Simulation summary

At the harmonic transition-state theory on RPBE//rev-vdW-DF2 level, CCHCHCHCCHCHC* dissociation into CCHCHCHC* and CHCHC* on N-precovered Rh(111) (4.0 N/nm²) (surface cell area 1.01 nm²) (remark: the layer rearranges into a higher form than its reference, and a lower one may exist) shows a log10 of the forward rate coefficient in s⁻¹ at 200 °C of 2.2, a log10 of the forward rate coefficient in s⁻¹ at 300 °C of 4.3, a log10 of the forward rate coefficient in s⁻¹ at 400 °C of 5.7 and a log10 of the reverse rate constant in s⁻¹ at 300 °C, per site at unit coverages of 0.8. At the transition-state theory on r2SCAN+rVV10 level, the reaction N-H* + HfCl4 → N-HfCl3* + HCl at a full inhibitor layer of hexafluoroacetylacetone (enol) (bound by Hhfac + NH2* → C5HO2F6* + NH3; 1.7 per nm²) on a-Si3N4 with 4.3 NH2/nm² and 4.3 NH/nm² (in-plane cell area 1.16 nm², pressure of the gas 10 Pa) (remark: not checked against measurements; its edge-sharing tetrahedra may be unusually reactive; one patch of a glass that a learned potential made; the slab has a lower form; with estimated vibrations) shows an Arrhenius activation energy referenced to the adsorbed state at 250 °C of 1.72 eV, a log₁₀ of the Arrhenius prefactor for the surface reaction starting from the adsorbed state, in s⁻¹, at 250 °C of 13.1, a log10 of the surface reaction rate constant relative to the adsorbed state, k in s⁻¹, T = 250 °C of -3.4, a log10 of the backward rate constant (s⁻¹) at 250 °C of 9.6 and a log10 of the reaction probability at 250 °C of -13.5. According to LAK ΔSCF on r2SCAN geometries, an O atom (neighbours Ga at 1.98 Å (which has 4 O), In at 2.13 Å (5 O), In at 2.24 Å (6 O), In at 2.25 Å (6 O); 2.62 Å from the defect) at an O vacancy holding two H (charge 0; as two H on metals; the missing O was bonded to 2 In and 2 Ga; nearest metals Ga at 2.1 Å, In at 2.1 Å, Ga at 2.2 Å, In at 2.5 Å and Ga at 3.3 Å) in amorphous indium-gallium oxide (3:1 In:Ga) (remark: not checked against measurements; a learned potential made the glass) has a ΔBE(O 1s) relative to the O mean in the defect-free film of 0.25 eV. At the HSE06+rVV10 on r2SCAN+rVV10 geometries level, one Rh atom on free-standing monolayer 1H-MoS2 with one S vacancy in the upper face, at 2% biaxial tension (remark: the same calculation in r2SCAN+rVV10 missed its lab check) shows a binding energy at the most stable site, relative to the free atom (positive = bound) of 4.69 eV, an ETS − E_free atom for penetration through the sheet of -1.46 eV, an energy relative to an adatom on the pristine sheet at its deepest site of -1.94 eV and a ΔETS for passing through the sheet (ref. adatom on pristine sheet) of 1.29 eV. According to DFT-r2SCAN, interstitial Na in densified vitreous SiO2 (q = +1 e, averaged over the simulation cells) (remark: the glass is a bond-switching model) has a Bader atomic charge of Na at the TS of the hop of 0.90 e, a total magnetic moment at the transition state of migration of 0 μB, a d_min(Na–X), X = any atom, migration saddle point of 2.12 Å and a strain energy of the amorphous host at the migration saddle point of 0.68 eV. At the RPBE level, an isolated Ru adatom on Ta(110) with 25% Mo in the top layer (remark: not checked against measurements; the added element's arrangement is assumed) shows a hopping barrier along the easiest diffusion direction of 0.777 eV. According to RPBE, C15 CaAl2 (remark: not checked against measurements) has a G/A (ballistic) across (001) of 0.652 ×10¹⁵ S/m², a G/A (ballistic) across (110) of 0.651 ×10¹⁵ S/m², a G/A (ballistic) across (111) of 0.603 ×10¹⁵ S/m² and a mean ballistic G/A, averaged over all planes of 0.647 ×10¹⁵ S/m². According to ωB97M-V//PBE0-D3(BJ), gaseous Ir(thd)(chd) (chd: 1,3-cyclohexadiene, thd: 2,2,6,6-tetramethyl-3,5-heptanedionato) has a ground-state spin multiplicity, M = 2S + 1 of 1. According to DFT (LDA), Pca2₁ Hf0.5Zr0.5O2 with 6.25% Ge on the cation sites ((111)-oriented film, ε = -2% (biaxial), one Hf15Zr15Ge2O64 special quasirandom structure, monodomain, x1 along the long cell axis, x3 along P referenced to fluorite) (remark: not checked against measurements) has a piezoelectric modulus e33 of -2.52 C/m², a piezoelectric modulus e31 of -1.80 C/m², a piezoelectric modulus e32 of -2.18 C/m², a piezoelectric modulus e15 of -0.27 C/m² and a piezoelectric modulus e24 of 0.99 C/m². At the RPBE//r2SCAN+rVV10 level, the reaction BH3(g) → BH2* + H* (dissociative adsorption) at the two atoms of one dimer (bare Si and bare Si) on clean Si0.25Ge0.75(001)-(2×1) surface, pseudomorphically strained to Si (−3.0% strain) (2.36 nm² surface cell) (remark: r2SCAN+rVV10 missed its lab check on barriers; one random arrangement of the alloy) shows a barrier height referenced to the adsorbed state of 0.09 eV, an ETS − E(separated reactants) of -1.44 eV and an Ea,rev of 0.05 eV. According to ωB97X-D3(BJ), the gas-phase reaction Hf(N(CH3)2)4 + cyclo[NHSiH2NHSiH2] → Hf(cyclo[NSiH2NHSiH2])(N(CH3)2)3 + HN(CH3)2 (second reactant: a molecular model of a silazane ring of two Si; surface modeled: silicon nitride) (remark: a structure keeps a stray imaginary mode) has a 298 K reaction entropy at 1 bar of 8.0 J/(mol K) and a ΣZPE(products) − ΣZPE(reactants) of 5.7 kJ mol⁻¹. According to harmonic transition-state theory on r2SCAN+rVV10//rev-vdW-DF2, the reaction CH2CH* → CH2* + CH* on Mo/N-terminated β-Mo2N(001) (remark: the same calculation in rev-vdW-DF2 missed its lab check on barriers) has a log10 of the forward rate coefficient in s⁻¹ at 200 °C of 4.3, a log10 of the forward rate coefficient in s⁻¹ at 300 °C of 5.8, a log10 of the forward rate coefficient in s⁻¹ at 400 °C of 6.8 and a log10 of the reverse rate constant in s⁻¹ at 300 °C, per site at unit coverages of 0.2. According to ωB97M-V//ωB97X-D3(BJ), the gas-phase dissociative ionization e⁻ + nHexNH2 → NH2CH2CH2CH2CH2⁺ (rearranged) + C2H5 + 2 e⁻ (parent molecule: hexylamine) has a minimum energy thermochemically required for the reaction at 0 K of 8.82 eV. According to transition-state theory on ωB97M-V//r2SCAN+rVV10, the reaction BuSH → SBu* + H* (by S-H scission; BuSH = butanethiol) on a-Ta2O5 with an OH site density of 4.7 sites/nm² (in-plane cell area 1.27 nm², pressure of the gas 10 Pa) (remark: r2SCAN+rVV10 missed its lab check on sticking probabilities; one patch of a glass that a learned potential made; the product can fall back, so it assumes a further step that takes 1 s; the slab has a lower form; with estimated vibrations) has a lg(r_net / s⁻¹) per site, competing pathways excluded, T = 150 °C of -7.2, a lg(r_net / s⁻¹) per site, competing pathways excluded, T = 250 °C of -8.2, a lg(r_net / s⁻¹) per site, competing pathways excluded, T = 350 °C of -9.2 and a lg(r_net / s⁻¹) per site, competing pathways excluded, T = 450 °C of -10.0. According to rev-vdW-DF2//r2SCAN+rVV10, the reaction HfCl4 → HfCl3* + Cl* at a full inhibitor layer of benzenethiol (bound by PhSH → C6H5* + S* + ½ H2; 1.9 per nm²) on bare Ru(0001) surface (1.57 nm² supercell) (remark: not checked against measurements; a higher saddle may lie on the way; from a constrained structure, not a true saddle; the inhibitors move aside, over an unknown barrier) has an energy of the transition state with respect to the separated reactants of 0.07 eV, a surface reaction barrier starting from the adsorbed state of 0.50 eV and a transition-state energy difference between the inhibited and uninhibited surfaces (inhibited − uninhibited, each at its best site) of 2.39 eV. According to r2SCAN-D4//PBE0-D3(BJ), the gas-phase reaction Sn(tBu)(NMe2)3 → Sn(NMe2)3 + tBu has a BDE at 298 K of 159.8 kJ mol⁻¹. At the DFT-HSE06 level, Al on Ga's site next to a vacancy of Ga in beta-Ga2O3 (C2/m) (charge -1, spin 1, on the Ga site with 4 O at a mean 1.84 Å and the Ga site with 4 O at a mean 1.84 Å, about C2h symmetry, nucleus: O with 2 Ga at 1.97 Å, with the most spin, mean of 2 alike) shows a PAW-sphere p spin population of the atom of 0.732 electrons. At the r2SCAN+rVV10//rev-vdW-DF2 level, the reaction RuF4* → RuF3* + F* on Ru/Si-terminated CsCl-type RuSi(110) (remark: this method puts whole depositions too far uphill) shows a reaction energy with each species adsorbed separately of -0.85 eV. According to RPBE//rev-vdW-DF2, the reaction 4 Ti(CH3)Cl3(g) + 5/2 [AlH(CH3)2]2(g) → TiAl2(s) + 3 TiCl4(g) + 3 Al(CH3)3(g) + 5 CH4(g) (remark: this method missed its lab check, putting depositions too far uphill) has an E_elec(products) − E_elec(reactants) of -3.35 eV, a ΔG_rxn (200 °C, each gas at 1 bar) of -5.36 eV, a ΔG_rxn (300 °C, each gas at 1 bar) of -5.83 eV and a ΔG_rxn (400 °C, each gas at 1 bar) of -6.28 eV. According to DFT (LDA), layered hexagonal (held flat) ZnO (clamped to the wurtzite phase's (0001) plane at -3% biaxial strain) (remark: not checked against measurements) has a cell length a of 3.092 Å and a unit-cell parameter c of 5.066 Å. At the vdW-DF2 level, MoO2Cl2 on p(2×1)-O/W(110), 0.5 ML O in threefold hollows (molecular adsorption, coverage 0.88 nm⁻²) (remark: not checked against measurements; partly dissociated, with a bond stretched by over 18%; at best metastable, as a reacted form is lower in r2SCAN+rVV10) shows an electronic adsorption energy ΔE_ads, exothermic negative of -1.48 eV. According to rev-vdW-DF2, the elementary step HCOOH* + * → HCO* + OH* on Mo(110) (remark: not checked against measurements) has a reaction energy with each species adsorbed separately of -1.50 eV. At the DFT-HSE06 level, an oxygen divacancy (V_O–V_O) in ferroelectric orthorhombic HfO2 (charge -1, spin 1/2, on the O site with 4 Hf at a mean 2.18 Å and the O site with 4 Hf at a mean 2.18 Å, about C1 symmetry, nucleus: Hf with 5 O at 2.10 to 2.23 Å, with the most spin) (remark: hardly checked against measurements for such a metal; this charge is never the stable one; the electron may be partly the host's own; the orbital term is left out, and may be large; the isotropic part lacks core polarization) shows a ¹⁷⁷Hf Fermi contact hyperfine interaction of -20.8 MHz and a ¹⁷⁷Hf anisotropic hyperfine parameter b (A∥ = a + 2b) of -6.32 MHz. At the r2SCAN+rVV10 level, individual Mo atom on a free-standing 1H-WS2 monolayer in which O occupies one S site of the upper S plane (adatom binding site reached from the lower side) shows a net Bader charge of Mo of 0.48 e, a m_Hirshfeld(Mo) of 4.82 μB, a net spin moment of 6 μB and a r_min(Mo–S) of 2.64 Å. According to r2SCAN+rVV10, pristine m-ZrO2(-111) after substitution of S for 1.5 O/nm² (1.33 nm² surface cell) has an initial-state mean Bader charge of the surface zirconium atoms that go on to bond 1 added S of 2.65 e, a final-state mean Bader charge of surface zirconium bonded to 1 added S of 2.59 e, a ⟨d(Zr–O)⟩ of the intact back bonds before modification for surface Zr bonded to 1 of the added S atoms of 2.123 Å and an avg. Zr-O back bond length, modified surface, intact bonds, surface Zr with 1 added S of 2.109 Å. At the B2GP-PLYP-D3(BJ)//ωB97X-D3(BJ) level, the gas-phase DEA reaction TiClBr3 + e⁻ → TiClBr2 + Br⁻ (remark: not checked against measurements) shows a minimum energy thermochemically required for the reaction at 0 K of 0.27 eV. At the DFT-r2SCAN level, an O atom (bonded to 3 Hf at 2.04 to 2.23 Å; 5.2 Å into the amorphous HfO2 from the electrode's outer plane) in a stack of Ru(0001)/amorphous HfO2/Ru(0001) stack (remark: one small model of the interface; the stack has a lower, rebuilt form) shows a net atomic charge of O from Bader analysis of the ground state of -1.34 e and an increase in electron population on the core-hole atom from states within about 1 eV of the Fermi energy of 0.00. According to DFT-PBEsol, Pt on Pd(110) in pseudomorphic registry (remark: the same calculation in r2SCAN+rVV10 missed its lab check on wetting; the program warned about an electronic state) has an Eb(1 ML) = (E_slab + N E_atom − EML/slab)/N of 6.21 eV. According to DFT-HSE06, a Ti substitutional on Ga (Ti_Ga) in GaP (lowest-energy configuration for each charge state) (remark: not checked against measurements) has a relaxation volume ΔV_rel of the -1 charge state, Fermi energy at the valence band edge of 7.0 Å^3, a relaxation volume ΔV_rel of the -1 charge state, Fermi energy at the conduction band edge of 10.2 Å^3, a dE_f/dε_∥ ((001) biaxial strain, tension positive, charge state -1, EF = E_VBM) of -44 meV/% and a ∂E_form/∂ε for [110] uniaxial loading with free lateral relaxation, tensile strain positive, charge -1, Fermi energy at the VBM of -21 meV/%. At the DFT-r2SCAN level, interstitial Tl in amorphous InGaZnO4 (q = +3, midgap Fermi level, mean over the most stable site in each supercell) (remark: not checked against measurements; a learned potential made the glass) shows an insertion energy relative to bulk Tl of -0.42 eV and a solution energy (atomic Tl reference) of -2.50 eV. At the DFT-HSE06 level, Al on In's site in bixbyite In2O3 (Ia-3) (in its lowest form at each charge) (remark: the supercell may bias an open shell's anisotropy; not checked against measurements) shows a change in defect formation energy at -1.5% volumetric strain under hydrostatic deformation, charge state +1, Fermi level at the VBM of -164 meV, a change in defect formation energy at +1.5% volumetric strain under hydrostatic deformation, charge state +1, Fermi level at the VBM of 156 meV, a change in defect formation energy at -2% biaxial strain in the (001) plane, most favorable orientation, charge state +1, Fermi level at the VBM of -251 meV, a change in defect formation energy at +2% biaxial strain in the (001) plane, most favorable orientation, charge state +1, Fermi level at the VBM of 215 meV, a change in defect formation energy at -1% strain under uniaxial stress along [110] for charge state +1, most favorable orientation, Fermi level at the VBM of -70 meV and a change in defect formation energy at +1% strain under uniaxial stress along [110] for charge state +1, most favorable orientation, Fermi level at the VBM of 22 meV. At the LAK level, Al-for-Ti substitution in the TiN(001)/a-SiO2/TiN(001) stack (excess O: 1.7 nm⁻²) (electrode plane in contact with the oxide, interface 1, first shell of 5 N, defect coverage 8.6×10¹³ cm⁻²) (remark: one site in one model; not checked against measurements) shows a formation energy with EF pinned to the electrode's Fermi level, against fcc Al and hcp Ti of 1.80 eV.